Calculated properties

r2SCAN+SOC predicts that InAuAs<sub>2</sub> (No. 12) (remark: doubtful: it includes the strain energy of another functional's geometry) has a formation energy of -0.17 eV/atom.
HSE06+D3 predicts that a two-dimensional crystal of ordered MoS<sub>1.5</sub>Se<sub>0.5</sub> (No. 26) (2-layer slab) (remark: doubtful) has an ionization energy of 6.24 eV.
GGA-PBEsol gives a Sr atom occupying an Y lattice site (SrY) in yttrium tetraboride (YB<sub>4</sub>) (No. 127) (site fraction 1/8) a density of states within about 0.4 eV of the Fermi level of 0.124 states/eV per atom.
HSE06 predicts that a (10-10) thin film of Rh<sub>2</sub>In<sub>2</sub>Sn (thickness t ≈ 8 Å (ordered-cell indices), Al substitution at the outermost In sites) has a calculated band gap of 0.00 eV.